Computed values

the reaction Ru(C2H5)Cp(CO)* → Ru(C2H5)(Cp)* + CO* on Ru(10-11) | harmonic transition-state theory on rev-vdW-DF2 (remark: this method missed its lab check on barriers; a bond is so stretched that an adsorbate may be little more than its pieces; the barrier may be far too high, as the path may not begin at the reactant's lowest pose; the path may not begin at the reactant's pose) | log10 of the rate constant of the forward reaction in s⁻¹ at 200 °C 3.3 | log10 of the rate constant of the forward reaction in s⁻¹ at 300 °C 4.9 | log10 of the rate constant of the forward reaction in s⁻¹ at 400 °C 6.0
elementary step CH3C(CH)NC(CH3)(O)O* + * → CH3C(CH)N* + CH3C(O)O* on Cu(111) | harmonic transition-state theory on rev-vdW-DF2 (remark: this method missed its lab check on barriers) | log10 of the rate constant of the forward reaction in s⁻¹ at 200 °C 9.9 | log10 of the rate constant of the forward reaction in s⁻¹ at 300 °C 10.5 | log10 of the rate constant of the forward reaction in s⁻¹ at 400 °C 10.9 | log10(k_rev/s⁻¹) at 300 °C, per site at unit coverages 1.8
the reaction H2* → 2 H* on Si-terminated CoSi2(111) precovered with 8.1 Cl per nm², 1.12 nm² cell | harmonic transition-state theory on RPBE//rev-vdW-DF2 (remark: the surface itself rearranges; DFT didn't follow the whole path) | log10 of the rate constant of the forward reaction in s⁻¹ at 200 °C -4.3 | log10 of the rate constant of the forward reaction in s⁻¹ at 300 °C -1.7 | log10 of the rate constant of the forward reaction in s⁻¹ at 400 °C 0.1 | log10(k_rev/s⁻¹) at 300 °C, per site at unit coverages 0.7 | base-10 logarithm of the reaction probability per incident gas molecule at 300 °C, if not blocked by the layer -13.8
SiH3CH2CHCH2* → CH2CHCH2* + SiH3* on Si-terminated IrSi(011) (b < a < c) | harmonic transition-state theory on RPBE//rev-vdW-DF2 (remark: a pose with a barely broken bond is lower; it probably has a faster way to split) | log10 of the rate constant of the forward reaction in s⁻¹ at 200 °C -2.9 | log10 of the rate constant of the forward reaction in s⁻¹ at 300 °C -0.2 | log10 of the rate constant of the forward reaction in s⁻¹ at 400 °C 1.7
CHOH* dissociation to HCO* + H* over the Ru/Si-terminated CsCl-type RuSi(110) slab | harmonic transition-state theory on optB88-vdW//rev-vdW-DF2 (remark: the same calculation in rev-vdW-DF2 missed its lab check on barriers) | log10 of the rate constant of the forward reaction in s⁻¹ at 200 °C 8.9 | log10 of the rate constant of the forward reaction in s⁻¹ at 300 °C 9.6 | log10 of the rate constant of the forward reaction in s⁻¹ at 400 °C 10.1 | log10(k_rev/s⁻¹) at 300 °C, per site at unit coverages 7.0
the reaction SiF2* → SiF* + F* on Mo(321) | harmonic transition-state theory on r2SCAN+rVV10//rev-vdW-DF2 (remark: the same calculation in rev-vdW-DF2 missed its lab check on barriers) | log10 of the rate constant of the forward reaction in s⁻¹ at 200 °C 10.8 | log10 of the rate constant of the forward reaction in s⁻¹ at 300 °C 11.2 | log10 of the rate constant of the forward reaction in s⁻¹ at 400 °C 11.5 | log10(k_rev/s⁻¹) at 300 °C, per site at unit coverages 2.7 | log10 γ at 300 °C, γ = reaction probability per gas-surface collision 0.0
the reaction SiHCl* → SiCl* + H* on Co/Si-terminated CoSi(100) | harmonic transition-state theory on optB88-vdW//rev-vdW-DF2 (remark: the same calculation in rev-vdW-DF2 missed its lab check on barriers) | log10 of the rate constant of the forward reaction in s⁻¹ at 200 °C 10.7 | log10 of the rate constant of the forward reaction in s⁻¹ at 300 °C 11.2 | log10 of the rate constant of the forward reaction in s⁻¹ at 400 °C 11.5 | log10(k_rev/s⁻¹) at 300 °C, per site at unit coverages 11.4
the reaction Mo(NH2)F4* + H* → Mo(NH2)F3* + HF* on Mo/N-terminated β-Mo2N(001) | harmonic transition-state theory on optB88-vdW//rev-vdW-DF2 (remark: the same calculation in rev-vdW-DF2 missed its lab check on barriers; the barrier may be too low, as DFT didn't follow the whole path) | log10 k_fwd (s⁻¹ per site, unit coverages) at 200 °C -8.1 | log10 k_fwd (s⁻¹ per site, unit coverages) at 300 °C -4.2 | log10 k_fwd (s⁻¹ per site, unit coverages) at 400 °C -1.4 | log10(k_rev/s⁻¹) at 300 °C, per site at unit coverages 5.6
reaction Sc(cyclo[C(CH2)CHCHCHCH])* → Sc* + cyclo[C(CH2)CHCHCHCH]* on Al/Sc-terminated Al3Sc(111) precovered with 12.1 N per nm², surface cell area 1.16 nm² | harmonic transition-state theory on RPBE//rev-vdW-DF2 (remark: the surface itself rearranges; the layer rearranges into a lower form than its reference; the layer has a lower arrangement that the search missed; counts from the reactant's rearranged layer; the top may be too high, as its layer is in a higher form than the reactant's; may include a further rebuilding of the surface) | log10 of the rate constant of the forward reaction in s⁻¹ at 200 °C -17.9 | log10 of the rate constant of the forward reaction in s⁻¹ at 300 °C -12.5 | log10 of the rate constant of the forward reaction in s⁻¹ at 400 °C -8.8
reaction Ta(N(CH3)2)2(NH)* → Ta(N(CH3)2)2N* + H* on N-terminated ε-TaN(10-11) | harmonic transition-state theory on RPBE//rev-vdW-DF2 | log10 of the rate constant of the forward reaction in s⁻¹ at 200 °C 4.2 | log10 of the rate constant of the forward reaction in s⁻¹ at 300 °C 5.8 | log10 of the rate constant of the forward reaction in s⁻¹ at 400 °C 6.8 | log10(k_rev/s⁻¹) at 300 °C, per site at unit coverages -1.6
splitting of SiCl3OH* into SiCl3* and OH* on the Mo5Si3(110) surface with silicon as the outermost layer | harmonic transition-state theory on optB88-vdW//rev-vdW-DF2 (remark: the same calculation in rev-vdW-DF2 missed its lab check on barriers; the saddle is mainly another motion than the bond's breaking) | log10 of the rate constant of the forward reaction in s⁻¹ at 200 °C 3.8 | log10 of the rate constant of the forward reaction in s⁻¹ at 300 °C 5.2 | log10 of the rate constant of the forward reaction in s⁻¹ at 400 °C 6.2 | log10(k_rev/s⁻¹) at 300 °C, per site at unit coverages 0.0 | log10 γ at 300 °C, γ = reaction probability per gas-surface collision -6.8
dissociation of surface-bound cyclo[CH2CH2CH2CH2CH2CH] into cyclo[CH2CH2CH2CH2CHCH]* and H* on Mo3Si(110) terminated by Si | harmonic transition-state theory on RPBE//rev-vdW-DF2 | log10 of the rate constant of the forward reaction in s⁻¹ at 200 °C 2.0 | log10 of the rate constant of the forward reaction in s⁻¹ at 300 °C 4.0 | log10 of the rate constant of the forward reaction in s⁻¹ at 400 °C 5.4 | log10(k_rev/s⁻¹) at 300 °C, per site at unit coverages 9.3
dissociation of PtO(acac)* into Pt(acac)* and O* on Pt(111), acac: acetylacetonate | harmonic transition-state theory on optB88-vdW//rev-vdW-DF2 (remark: the same calculation in rev-vdW-DF2 missed its lab check on barriers) | log10 of the rate constant of the forward reaction in s⁻¹ at 200 °C 6.9 | log10 of the rate constant of the forward reaction in s⁻¹ at 300 °C 8.2 | log10 of the rate constant of the forward reaction in s⁻¹ at 400 °C 9.0 | log10(k_rev/s⁻¹) at 300 °C, per site at unit coverages 6.8
elementary step Al(CH3)2Cl* + Ti(CH3)Cl3* → Al(CH3)2Cl2* + Ti(CH3)Cl2* on the Al-terminated (110) surface of γ-TiAl | harmonic transition-state theory on RPBE//rev-vdW-DF2 (remark: the saddle is only one stage's, and another may be higher; DFT didn't follow the whole path) | log10 k_fwd (s⁻¹ per site, unit coverages) at 200 °C 6.6 | log10 k_fwd (s⁻¹ per site, unit coverages) at 300 °C 7.9 | log10 k_fwd (s⁻¹ per site, unit coverages) at 400 °C 8.8
reaction CH3O(a) → CH3(a) + O(a) on RhSi(011) in the MnP structure with Si termination (axes b < a < c) | harmonic transition-state theory on RPBE//rev-vdW-DF2 | log10 of the rate constant of the forward reaction in s⁻¹ at 200 °C -12.1 | log10 of the rate constant of the forward reaction in s⁻¹ at 300 °C -7.8 | log10 of the rate constant of the forward reaction in s⁻¹ at 400 °C -4.8 | log10(k_rev/s⁻¹) at 300 °C, per site at unit coverages -6.7
surface reaction SiH(ads) → H(ads) + Si(ads) on Si-terminated t-MoSi2(112), t = tetragonal | harmonic transition-state theory on rev-vdW-DF2 (remark: this method missed its lab check on barriers; the surface itself rearranges; the saddle is mainly another motion than the bond's breaking) | log10 of the rate constant of the forward reaction in s⁻¹ at 200 °C 8.8 | log10 of the rate constant of the forward reaction in s⁻¹ at 300 °C 9.6 | log10 of the rate constant of the forward reaction in s⁻¹ at 400 °C 10.1
the reaction CH3C* → CH2C* + H* on Ni(111) | harmonic transition-state theory on optB88-vdW//rev-vdW-DF2 (remark: the same calculation in rev-vdW-DF2 missed its lab check on barriers) | log10 of the rate constant of the forward reaction in s⁻¹ at 200 °C 3.2 | log10 of the rate constant of the forward reaction in s⁻¹ at 300 °C 4.8 | log10 of the rate constant of the forward reaction in s⁻¹ at 400 °C 6.0 | log10(k_rev/s⁻¹) at 300 °C, per site at unit coverages 7.0
surface step CH3C(C)CH3* + O* → CH3C(C)CH2* + OH* on the (110) face of tungsten | harmonic transition-state theory on optB88-vdW//rev-vdW-DF2 (remark: the same calculation in rev-vdW-DF2 missed its lab check on barriers) | log10 k_fwd (s⁻¹ per site, unit coverages) at 200 °C 0.2 | log10 k_fwd (s⁻¹ per site, unit coverages) at 300 °C 2.5 | log10 k_fwd (s⁻¹ per site, unit coverages) at 400 °C 4.1 | log10(k_rev/s⁻¹) at 300 °C, per site at unit coverages 9.1
the reaction CHCHCCO* → CHCHC* + CO* on Ir(111) | harmonic transition-state theory on RPBE//rev-vdW-DF2 | log10 of the rate constant of the forward reaction in s⁻¹ at 200 °C 10.4 | log10 of the rate constant of the forward reaction in s⁻¹ at 300 °C 10.9 | log10 of the rate constant of the forward reaction in s⁻¹ at 400 °C 11.3 | log10(k_rev/s⁻¹) at 300 °C, per site at unit coverages 1.5
the reaction PH2* → PH* + H* on Al/Rh-terminated RhAl(110) | harmonic transition-state theory on r2SCAN+rVV10//rev-vdW-DF2 (remark: the same calculation in rev-vdW-DF2 missed its lab check on barriers) | log10 of the rate constant of the forward reaction in s⁻¹ at 200 °C 9.2 | log10 of the rate constant of the forward reaction in s⁻¹ at 300 °C 10.0 | log10 of the rate constant of the forward reaction in s⁻¹ at 400 °C 10.5 | log10(k_rev/s⁻¹) at 300 °C, per site at unit coverages 9.8
surface step CH3C(O)2CHC(CH3)O* + O* → CH3C(O)2CHC(CH2)O* + OH* on the (211) face of rhodium | harmonic transition-state theory on optB88-vdW//rev-vdW-DF2 (remark: the same calculation in rev-vdW-DF2 missed its lab check on barriers) | log10 k_fwd (s⁻¹ per site, unit coverages) at 200 °C 2.8 | log10 k_fwd (s⁻¹ per site, unit coverages) at 300 °C 4.4 | log10 k_fwd (s⁻¹ per site, unit coverages) at 400 °C 5.6 | log10(k_rev/s⁻¹) at 300 °C, per site at unit coverages 0.2
reaction Zr(CH3NCH2)(N(CH3)2)3* → Zr(N(CH3)2)3* + CH3NCH2* on Si-terminated ZrSi2(021) (axes c < a < b) | harmonic transition-state theory on RPBE//rev-vdW-DF2 | log10 of the rate constant of the forward reaction in s⁻¹ at 200 °C 1.5 | log10 of the rate constant of the forward reaction in s⁻¹ at 300 °C 3.6 | log10 of the rate constant of the forward reaction in s⁻¹ at 400 °C 5.2 | log10(k_rev/s⁻¹) at 300 °C, per site at unit coverages 2.7
splitting of surface-bound CH3Cl into surface-bound CH3 and one chlorine adatom on the silicon/titanium-terminated (131) face of C54 TiSi2 (a-axis shortest, c-axis longest) | harmonic transition-state theory on r2SCAN+rVV10//rev-vdW-DF2 (remark: the same calculation in rev-vdW-DF2 missed its lab check on barriers) | log10 of the rate constant of the forward reaction in s⁻¹ at 200 °C 8.7 | log10 of the rate constant of the forward reaction in s⁻¹ at 300 °C 9.6 | log10 of the rate constant of the forward reaction in s⁻¹ at 400 °C 10.3 | log10(k_rev/s⁻¹) at 300 °C, per site at unit coverages -7.1 | log10 γ at 300 °C, γ = reaction probability per gas-surface collision 0.0
the reaction Ta(C2H5)I4* → TaI4* + C2H5* on Al-terminated Al3Ta(110) | harmonic transition-state theory on RPBE//rev-vdW-DF2 | log10 of the rate constant of the forward reaction in s⁻¹ at 200 °C 9.9 | log10 of the rate constant of the forward reaction in s⁻¹ at 300 °C 10.4 | log10 of the rate constant of the forward reaction in s⁻¹ at 400 °C 10.8 | log10(k_rev/s⁻¹) at 300 °C, per site at unit coverages -1.7
Ti(NH)Cl(ads) → Ti(NH)(ads) + Cl(ads) on TiN(100) with mixed N/Ti termination | harmonic transition-state theory on optB88-vdW//rev-vdW-DF2 (remark: the same calculation in rev-vdW-DF2 missed its lab check on barriers) | log10 of the rate constant of the forward reaction in s⁻¹ at 200 °C -2.6 | log10 of the rate constant of the forward reaction in s⁻¹ at 300 °C 0.1 | log10 of the rate constant of the forward reaction in s⁻¹ at 400 °C 2.0 | log10(k_rev/s⁻¹) at 300 °C, per site at unit coverages 11.9
elementary step AlH(CH3)2* + TiI4* → AlH(CH3)2I* + TiI3* on Al-terminated Al3Ti(110) | harmonic transition-state theory on optB88-vdW//rev-vdW-DF2 (remark: the same calculation in rev-vdW-DF2 missed its lab check on barriers) | log10 k_fwd (s⁻¹ per site, unit coverages) at 200 °C 12.1 | log10 k_fwd (s⁻¹ per site, unit coverages) at 300 °C 12.3 | log10 k_fwd (s⁻¹ per site, unit coverages) at 400 °C 12.4
reaction HCl* → Cl* + H* on Ni/Si-terminated NiSi(010) (axes b < a < c) | harmonic transition-state theory on RPBE//rev-vdW-DF2 (remark: the reactant is unbound in this method, so this means little) | log10 of the rate constant of the forward reaction in s⁻¹ at 200 °C 10.6 | log10 of the rate constant of the forward reaction in s⁻¹ at 300 °C 10.8 | log10 of the rate constant of the forward reaction in s⁻¹ at 400 °C 10.9
TiI4(ads) → TiI3(ads) + I(ads) on Ti5Si3(0001) with mixed Si/Ti termination | harmonic transition-state theory on RPBE//rev-vdW-DF2 (remark: its magnetic state may differ from rev-vdW-DF2's; the program warned about an electronic state; the barrier may be far too high, as the path may not begin at the reactant's lowest pose; it probably has a faster way to split) | log10 of the rate constant of the forward reaction in s⁻¹ at 200 °C 8.4 | log10 of the rate constant of the forward reaction in s⁻¹ at 300 °C 9.1 | log10 of the rate constant of the forward reaction in s⁻¹ at 400 °C 9.6 | log10(k_rev/s⁻¹) at 300 °C, per site at unit coverages -11.5 | log10 γ at 300 °C, γ = reaction probability per gas-surface collision 0.0
the reaction TiI4* + SiI3* → TiI3* + SiI4* on Si-terminated TiSi(210) (axes b < c < a) | harmonic transition-state theory on r2SCAN+rVV10//rev-vdW-DF2 (remark: the same calculation in rev-vdW-DF2 missed its lab check on barriers; an adsorbate has partly split; close to its periodic image, so may depend on the cell's size; a lower path, on which other bonds change too, may exist; a much lower path may exist) | log10 k_fwd (s⁻¹ per site, unit coverages) at 200 °C -13.0 | log10 k_fwd (s⁻¹ per site, unit coverages) at 300 °C -8.6 | log10 k_fwd (s⁻¹ per site, unit coverages) at 400 °C -5.5 | log10(k_rev/s⁻¹) at 300 °C, per site at unit coverages -8.5
reaction Ni(tmeda)Cl2* → NiCl2* + tmeda* on Ni-terminated δ-Ni2Si(100) (axes b < a < c), tmeda: tetramethylethylenediamine | harmonic transition-state theory on optB88-vdW//rev-vdW-DF2 (remark: the same calculation in rev-vdW-DF2 missed its lab check on barriers; the path may rise further; only an estimate, as no saddle converged) | log10 of the rate constant of the forward reaction in s⁻¹ at 200 °C 11.4 | log10 of the rate constant of the forward reaction in s⁻¹ at 300 °C 11.7 | log10 of the rate constant of the forward reaction in s⁻¹ at 400 °C 11.9 | log10(k_rev/s⁻¹) at 300 °C, per site at unit coverages -1.9 | log10 γ at 300 °C, γ = reaction probability per gas-surface collision 0.0
CCCHCC(ads) → CCCCC(ads) + H(ads) on CoAl(110) with mixed Al/Co termination | harmonic transition-state theory on rev-vdW-DF2 (remark: this method missed its lab check on barriers) | log10 of the rate constant of the forward reaction in s⁻¹ at 200 °C -2.8 | log10 of the rate constant of the forward reaction in s⁻¹ at 300 °C 0.0 | log10 of the rate constant of the forward reaction in s⁻¹ at 400 °C 2.0 | log10(k_rev/s⁻¹) at 300 °C, per site at unit coverages 4.4